DFT (r2SCAN) run on intermetallic Ca2Pd3AgSn4 in P-4m2 finished: nearest neighbours (Pd–Sn) = 2.60 Å, nearest neighbours (Ag–Sn) = 2.71 Å, nearest neighbours (Ca–Sn) = 3.44 Å
DFT (r2SCAN) run on Ba2VN3 in Cmce finished: nearest neighbours (V–N) = 1.76 Å, nearest neighbours (Ba–N) = 2.80 Å
DFT (r2SCAN) run on intermetallic Ca8InAl2 in Immm finished: nearest neighbours (Ca–Al) = 3.29 Å, nearest neighbours (Ca–In) = 3.34 Å, nearest neighbours (Ca–Ca) = 3.43 Å
r2SCAN+rVV10 run on K6SrCl8 in Fm-3m finished: nearest neighbours (Sr–Cl) = 2.87 Å, nearest neighbours (K–Cl) = 3.12 Å
DFT (r2SCAN) run on intermetallic NbMnPt2 in P4/mmm finished: nearest neighbours (Nb–Mn) = 2.77 Å, nearest neighbours (Pt–Pt) = 2.77 Å
DFT (r2SCAN) run on intermetallic WMo2 in Fmmm finished: nearest neighbours (Mo–Mo) = 2.73 Å, nearest neighbours (W–W) = 2.74 Å
r2SCAN+U run on KCoRhF6 (potassium cobalt rhodium fluoride) in P312 finished: nearest neighbours (Rh–F) = 1.99 Å, nearest neighbours (Co–F) = 2.05 Å, nearest neighbours (K–F) = 2.63 Å
DFT (r2SCAN) run on PdPt3As (palladium platinum arsenide) in Cmcm finished: nearest neighbours (Pt–As) = 2.47 Å, nearest neighbours (Pd–As) = 2.55 Å
DFT (r2SCAN) run on PbHg2CdF8 (lead mercury cadmium fluoride) in I-4m2 finished: nearest neighbours (Cd–F) = 2.36 Å, nearest neighbours (Hg–F) = 2.42 Å, nearest neighbours (Pb–F) = 2.49 Å
DFT (r2SCAN) run on intermetallic Y4Ni2Ag in Cc finished: nearest neighbours (Y–Ni) = 2.70 Å, nearest neighbours (Ni–Ag) = 2.71 Å
DFT (r2SCAN) run on intermetallic YPd2Zn2 in I4/mmm finished: nearest neighbours (Pd–Zn) = 2.57 Å, nearest neighbours (Y–Pd) = 3.04 Å
DFT (r2SCAN) run on intermetallic Na2Au2Zn in Immm finished: nearest neighbours (Au–Zn) = 2.59 Å, nearest neighbours (Na–Au) = 3.08 Å